DFT results

[r2SCAN+rVV10] Br2 I4 Li1 U1 in C2/m: electron mass 2° off the c-axis = 2.4 mₑ, electron effective mass at 2° from the normal to the bc plane = 16 mₑ
[r2SCAN+U shifted to the HSE06 gap] Cr1 O6 Se2 in P2₁/c: refractive index n_b at 589 nm = 2.46, refractive index at 589 nm nearly normal to the ab plane = 2.58, 589 nm refractive index along an indicatrix axis inclined at 10° to a = 2.91
[r²SCAN] Cr5 In1 S8 in P1: E_above_hull = 0.0 meV/atom, E_coh per atom = 4.09 eV per atom, calculated density = 4.07 g/cm³
[r²SCAN] C1 Ge1 Na1 O7 P1 in P2₁/m: formation energy = -1.94 eV per atom
[r²SCAN] Ag2 Mg1 Pd5 in I4/mmm: shear modulus = 45.5 GPa, elastic modulus = 123 GPa, Poisson's ratio σ = 0.35, calculated density = 10.3 g/cm³, bulk modulus = 141 GPa, elastic anisotropy (universal index) = 1.4
[r2SCAN+rVV10] C₁₂H₆Br₄ in C2/c: C 2p orbital occupancy per atom = 3.0, H 1s orbital occupancy per atom = 0.7, hydrogen 1s band centre (filled states only, valence band top at zero) = -5.83 eV, Br 4p orbital occupancy per atom = 5.1, bromine 4p band centre (filled states only, valence band top at zero) = -2.30 eV
[r²SCAN] Ce1 Ni1 in Cmcm: principal EFG component V_zz at the Ni site = 5.27 ×10²¹ V/m², Ni-site field-gradient asymmetry parameter = 0.62, magnitude of the Ni quadrupole coupling constant = 20.6 MHz, highest Ni NQR frequency = 11.0 MHz
[r2SCAN+U] Ba1 La2 Ni1 O5 in Immm: stiffness coefficient c44 = 40.3 GPa, stiffness coefficient c55 = 70.5 GPa, stiffness coefficient c66 = 30.8 GPa
[r²SCAN] C1 Gd2 I1 N3 in Cmmm: band gap pressure coefficient = 5.5 meV/GPa, calculated derivative of the band gap with respect to ln V = -0.46 eV, calculated V(∂E_g^dir/∂V) = -0.46 eV, volume scaling exponent of the magnetic moment = 0.01, bulk modulus = 84.1 GPa
[GW (G₀W₀@r2SCAN)] 3R-MoTe₂: calculated E_gap = 1.11 eV [experiment: MoTe2 (2H): band gap 1.0 eV (indirect)]
[r2SCAN+rVV10] Fr2KBr3 in P-3m1: K 3p orbital occupancy per atom = 6.0, potassium 3p band centre (filled states only, valence band top at zero) = -11.50 eV, Br 4p orbital occupancy per atom = 5.8, bromine 4p band centre (filled states only, valence band top at zero) = -0.37 eV
[r²SCAN] F6 Pd1 Sc1 in P1̄: electron mass 9° off the c-axis = 4.2 mₑ, effective electron mass at 10° to the a direction = 5.4 mₑ